First-principles data

With r²SCAN, we obtain for Au5Al4 (space group Immm) a width of the hyperbolic region of 0.00 eV and a mean interband ε″ (800–2500 nm) of 51.

With r2SCAN+rVV10, we obtain for BaScSe3 (space group C2/m) a compression modulus of 38 GPa.

Calculations on Sr3GeS4 (space group Pmm2) with r2SCAN+rVV10 yield an energy above the convex hull of 87 meV/atom, a cohesive energy (E_coh) of 4.66 eV/atom and a crystallographic density Dx of 3.72 g/cm^3.

With r²SCAN, we obtain for YbSe2 (space group P4/nmm) a number of 5d electrons per ytterbium atom in filled states of 1.9, a number of 4f electrons per ytterbium atom in filled states of 13.4, an EF-referenced center of mass of the occupied Yb 4f partial DOS of -1.11 eV, a number of 4p electrons per selenium atom in filled states of 4.4 and an EF-referenced center of mass of the occupied Se 4p partial DOS of -2.71 eV.